Computed values

Q: What does ωB97X-D3(BJ) give for the pre-reaction complex of the gas-phase ligand exchange Ni(CH2CHCH2)2 + Zn(C2H5)2 → Ni(CH2CHCH2)(C2H5) + Zn(CH2CHCH2)(C2H5) (S = 0)?
A: The Zn–C separation for the bond created by the reaction is 2.72 Å and the zinc-carbon bond order from Mayer analysis for the bond that the reaction forms is 0.11.

Task: estimate the DFT (r2SCAN) result for the Σ53 (6-41)[11-2] symmetric tilt grain boundary in CsCl-type IrAl.
Answer: min. Al-Al interatomic distance, d_min 2.70 Å, minimum Al-Ir distance 2.37 Å and min. Ir-Ir interatomic distance, d_min 2.48 Å

Task: estimate the r2SCAN + transition-state theory with a kT/h prefactor result for regular network Si-O bond near the interface of a-InGaZnO4 with an a-SiO2 overlayer (0.4 Å into the amorphous InGaZnO4 from interface 1, total charge 0, reaction: Si-O + H2S → Si-SH + H-O) (remark: one path at one site in one model; not checked against measurements).
Answer: order of magnitude, log10(k/s⁻¹), of the forward rate with zero-point vibrational energy correction at 125 °C -31.9, order of magnitude, log10(k/s⁻¹), of the forward rate with zero-point vibrational energy correction at 400 °C -13.3, log10 of the reverse-reaction rate per second with zero-point vibrational energy correction, 125 °C -12.7 and log10 of the reverse-reaction rate per second with zero-point vibrational energy correction, 400 °C -2.0

Task: estimate the binary-encounter-Bethe (BEB) theory on Hartree-Fock orbitals with an ωB97M-V threshold result for gaseous GaF2I (name: difluoroiodogallium) (remark: not checked against measurements).
Answer: total electron ionization cross section at 12 eV 0.307 Å², total electron ionization cross section at 15 eV 1.33 Å², total electron ionization cross section at 20 eV 3.07 Å², total electron ionization cross section at 30 eV 5.71 Å², total electron ionization cross section at 50 eV 7.94 Å² and total electron ionization cross section at 70 eV 8.56 Å²

Q: What does CCSD(T)//ωB97X-D3(BJ) give for the gas-phase dissociative ionization e⁻ + dmap → (CH3)2NCH2CHO⁺ + CH3 + 2 e⁻ (parent molecule: 1-dimethylamino-2-propoxyl radical) (remark: not checked against measurements)?
A: The thermochemical threshold at 0 K is 8.29 eV.

Q: What does r2SCAN+rVV10 give for a shorted capacitor of tetragonal (P4mm) BaTiO3 (001) between SrO-ended SrRuO3(001) electrodes (17 cation planes thick, ending in TiO2, cubic perovskite SrRuO3 strained to fit the film, abrupt single-domain model, with Zr in place of all the outermost cations at its top interface, polarized toward the top interface) (remark: not checked against measurements)?
A: The top-interface CBO shift from the stoichiometric-interface value is 0.29 eV.

Q: What does r2SCAN+rVV10 give for SiMe3Cl adsorbed on bare monoclinic WO3(001) (associative (non-dissociative) adsorption at 0.92 nm⁻²)?
A: The shortest Cl_ads–W_surf bond distance is 2.88 Å and the largest Δd(Si-Cl) on adsorption is 0.046 Å.

Q: What does scalar-relativistic Hartree-Fock give for a neutral Cd atom interacting with a neutral Sn atom in vacuum (lowest-lying state found, measured from the free-atom dissociation limit) (remark: not checked against measurements)?
A: The interatomic potential at 1.4 Å is 51.28 eV, the interatomic potential at 1.5 Å is 33.92 eV, the interatomic potential at 1.6 Å is 22.67 eV, the interatomic potential at 1.8 Å is 10.31 eV, the interatomic potential at 2 Å is 4.652 eV and the interatomic potential at 2.2 Å is 1.950 eV.

Q: What does HSE06 (partly with r2SCAN force constants) + T-matrix and Boltzmann transport give for a Mo-on-In substitution in bixbyite indium oxide in Ia-3, cubic (In site with C2 symmetry, charge state +3, free-carrier scattering neglected, defect concentration 1 × 10²⁰ cm⁻³) (remark: the same calculation in r2SCAN missed its lab check on dopants that give free carriers; the defect's scattering is probably a little low)?
A: The LTC at room temperature with the defect modelled solely by changes in interatomic force constants is 10.2 W/m·K.

Task: estimate the r2SCAN+rVV10 result for a neutral Si atom on Ga's site in clean GaN(10-10), strained by −3.0% in its plane (1.24 nm² cell) (remark: this method missed its lab check; includes a rearrangement of the surface; the reference has a trapped carrier, so it depends on that one's depth).
Answer: surface segregation energy referenced to layer 6, negative if favored -0.22 eV, segregation energy from the 6th to the 2nd atomic layer, negative if favorable -1.27 eV, segregation energy from the sixth atomic layer to the third atomic layer, negative if favourable -0.31 eV and segregation energy from layer 6 to layer 4, negative if favorable -0.36 eV

Q: What does ωB97M-V//r2SCAN+rVV10 give for the etch step (*Ge)2(*GeH)SiF + HF(g) + H2O(g) → (*Ge)2SiF2 + *GeH2 + H2O(g) (HF breaking the Si-Ge dimer bond, with H2O as the proton's relay) on Si0.5Ge0.5(100)-(2×1), with one H on each dimer atom (bonded neighbors of one Si in the initial state: F (1.61 Å), Ge (2.38 Å), Ge (2.39 Å), Ge (2.45 Å), lateral cell area 1.22 nm²) (remark: not checked against measurements; one random arrangement of the alloy)?
A: The total adsorption energy of both molecules before reaction, negative if bound is -0.84 eV, the reaction energy from the separated reactants to the separated products is -1.52 eV, the reaction energy before product desorption, relative to the separated reactants is -1.73 eV and the desorption energy of the volatile product is 0.22 eV.

Task: estimate the r2SCAN on r2SCAN+rVV10 geometries result for one HF molecule in hydrogenated amorphous silicon carbonitride (SiCN:H) with 21% H (modelled as Si46N32C26H28) (at one cell's lowest site, centred 2.22 Å from the nearest atom of the undisturbed glass, closest contact H to N 1.60 Å) (remark: not checked against measurements; the glass is a bond-switching model; for the intact gas, which may also react with the glass).
Answer: insertion energy (from the gas phase, negative when bound) -0.62 eV

Task: estimate the scalar-relativistic r2SCAN result for a neutral He atom interacting with a neutral Pd atom in vacuum (projectile: Pd, target: He at rest, energy: lab frame, scattering: classical, potential: repulsive part, state: lowest found) (remark: not checked against measurements).
Answer: nuclear stopping cross section at 2759 eV 289 eV Å², nuclear stopping cross section at 8276 eV 456 eV Å², nuclear stopping cross section at 27588 eV 647 eV Å² and nuclear stopping cross section at 82763 eV 701 eV Å²

Q: What does scalar-relativistic Hartree-Fock give for a free pair of neutral cobalt atoms (lowest-lying state found, measured from the free-atom dissociation limit) (remark: not checked against measurements)?
A: The interatomic potential at 0.6 Å is 590.7 eV, the interatomic potential at 0.7 Å is 325.9 eV, the interatomic potential at 0.8 Å is 190.7 eV, the interatomic potential at 0.9 Å is 116.1 eV, the interatomic potential at 1 Å is 73.63 eV and the interatomic potential at 1.1 Å is 48.12 eV.

Task: estimate the DFT (PBEsol) result for TiO2 in the rutile structure with Ga on 2 of the Ti sites and 1 O site left vacant in 8 formula units ((001) film, -2% biaxial misfit strain, most stable of the configurations tested, P1 phase, ideal rutile frame with a ≤ b, mechanically clamped single domain at 0 K) (remark: the same calculation in r2SCAN+rVV10 missed its lab check; functionals disagree on whether it's polar; the cell is polar, so this may be a frozen ferroelectric's response; undoped rutile TiO2 comes out much too soft).
Answer: orientationally averaged static dielectric constant 85.6, static dielectric constant εs normal to the film plane 58.5, static dielectric constant ε0 in the a direction 86.5, εb(0) 112 and static relative permittivity along the c axis 58.5

Task: estimate the DFT (r2SCAN) result for an extra Ir atom in fluorosilicate glass (SiOF) with 7% F (charge +2, Fermi level at mid-gap, mean over cells' lowest sites) (remark: not checked against measurements; the glass is a bond-switching model).
Answer: solution energy relative to bulk Ir 7.92 eV and E_sol (ref. free Ir atom) 0.82 eV